Simulation summary

## GeNb3S6 [P63/mcm]
r2SCAN meta-GGA results
u_rms of Ge along c at 298 K: 0.213 Å
root mean square atomic displacement (Ge, ⊥ c, 298 K): 0.113 Å
u_rms of Nb along c at 298 K: 0.072 Å
root mean square atomic displacement (Nb, ⊥ c, 298 K): 0.063 Å
u_rms of S along c at 298 K: 0.080 Å
root mean square atomic displacement (S, ⊥ c, 298 K): 0.074 Å

## YPtGe [Pnma]
r2SCAN meta-GGA results
Y a-axis RMS displacement at 298 K: 0.075 Å
u_rms(Y) along b at 298 K: 0.082 Å
u_rms of Y along c at 298 K: 0.077 Å
Pt a-axis RMS displacement at 298 K: 0.087 Å
u_rms(Pt) along b at 298 K: 0.074 Å
u_rms of Pt along c at 298 K: 0.074 Å

## CoMn3O8 [P63mc]
r2SCAN+U results
u_rms of Co along c at 298 K: 0.051 Å
root mean square atomic displacement (Co, ⊥ c, 298 K): 0.053 Å
u_rms of Mn along c at 298 K: 0.061 Å
root mean square atomic displacement (Mn, ⊥ c, 298 K): 0.051 Å
u_rms of O along c at 298 K: 0.069 Å
root mean square atomic displacement (O, ⊥ c, 298 K): 0.065 Å

## AuF6Ni [R-3]
r2SCAN+U results
u_rms of Ni along c at 298 K: 0.084 Å
root mean square atomic displacement (Ni, ⊥ c, 298 K): 0.090 Å
u_rms of Au along c at 298 K: 0.078 Å
root mean square atomic displacement (Au, ⊥ c, 298 K): 0.083 Å
u_rms of F along c at 298 K: 0.121 Å
root mean square atomic displacement (F, ⊥ c, 298 K): 0.114 Å

## NiCoP2O7 [C2]
r2SCAN+U results
Ni a-axis RMS displacement at 298 K: 0.091 Å
u_rms(Ni) along b at 298 K: 0.069 Å
u_rms of Ni along c at 298 K: 0.080 Å
Co a-axis RMS displacement at 298 K: 0.104 Å
u_rms(Co) along b at 298 K: 0.070 Å
u_rms of Co along c at 298 K: 0.111 Å

## MgP2Si [Pna21]
r2SCAN meta-GGA results
P a-axis RMS displacement at 298 K: 0.094 Å
u_rms(P) along b at 298 K: 0.086 Å
u_rms of P along c at 298 K: 0.088 Å

## KZn4Sb3O12 [R3]
r2SCAN meta-GGA results
u_rms of O along c at 298 K: 0.081 Å
root mean square atomic displacement (O, ⊥ c, 298 K): 0.083 Å

## BiCa3Te [Cmce]
r2SCAN+rVV10 results
Ca a-axis RMS displacement at 298 K: 0.126 Å
u_rms(Ca) along b at 298 K: 0.110 Å
u_rms of Ca along c at 298 K: 0.111 Å
Bi a-axis RMS displacement at 298 K: 0.103 Å
u_rms(Bi) along b at 298 K: 0.109 Å
u_rms of Bi along c at 298 K: 0.107 Å

## Br9Cs3In2 [P63/mmc]
r2SCAN+rVV10 results
u_rms of Cs along c at 298 K: 0.189 Å
root mean square atomic displacement (Cs, ⊥ c, 298 K): 0.176 Å
u_rms of In along c at 298 K: 0.141 Å
root mean square atomic displacement (In, ⊥ c, 298 K): 0.143 Å
u_rms of Br along c at 298 K: 0.172 Å
root mean square atomic displacement (Br, ⊥ c, 298 K): 0.162 Å

## InO7SbY2 [Imma]
r2SCAN meta-GGA results
Sb a-axis RMS displacement at 298 K: 0.052 Å
u_rms(Sb) along b at 298 K: 0.048 Å
u_rms of Sb along c at 298 K: 0.051 Å
O a-axis RMS displacement at 298 K: 0.085 Å
u_rms(O) along b at 298 K: 0.076 Å
u_rms of O along c at 298 K: 0.079 Å

## EuCl2 [Pnma]
r2SCAN+rVV10 results
Eu a-axis RMS displacement at 298 K: 0.120 Å
u_rms(Eu) along b at 298 K: 0.119 Å
u_rms of Eu along c at 298 K: 0.121 Å
Cl a-axis RMS displacement at 298 K: 0.121 Å
u_rms(Cl) along b at 298 K: 0.128 Å
u_rms of Cl along c at 298 K: 0.122 Å

## Ag2MgSnTe4 [I-4]
r2SCAN+rVV10 results
u_rms of Ag along c at 298 K: 0.190 Å
root mean square atomic displacement (Ag, ⊥ c, 298 K): 0.194 Å
u_rms of Mg along c at 298 K: 0.151 Å
root mean square atomic displacement (Mg, ⊥ c, 298 K): 0.159 Å
u_rms of Sn along c at 298 K: 0.127 Å
root mean square atomic displacement (Sn, ⊥ c, 298 K): 0.130 Å

## C3Nb2Ti2 [C2/m]
r2SCAN meta-GGA results
Ti a-axis RMS displacement at 298 K: 0.052 Å
u_rms(Ti) along b at 298 K: 0.054 Å
u_rms of Ti along c at 298 K: 0.052 Å
Nb a-axis RMS displacement at 298 K: 0.053 Å
u_rms(Nb) along b at 298 K: 0.051 Å
u_rms of Nb along c at 298 K: 0.050 Å

## SbSrZn [C2/m]
r2SCAN+rVV10 results
Sb a-axis RMS displacement at 298 K: 0.091 Å
u_rms(Sb) along b at 298 K: 0.104 Å
u_rms of Sb along c at 298 K: 0.105 Å

## FeGd3O6 [Cmc21]
r2SCAN+U results
O a-axis RMS displacement at 298 K: 0.083 Å
u_rms(O) along b at 298 K: 0.080 Å
u_rms of O along c at 298 K: 0.078 Å

## CeCs2La2S6 [C2/m]
r2SCAN+rVV10 results
Ce a-axis RMS displacement at 298 K: 0.088 Å
u_rms(Ce) along b at 298 K: 0.084 Å
u_rms of Ce along c at 298 K: 0.112 Å
S a-axis RMS displacement at 298 K: 0.110 Å
u_rms(S) along b at 298 K: 0.109 Å
u_rms of S along c at 298 K: 0.117 Å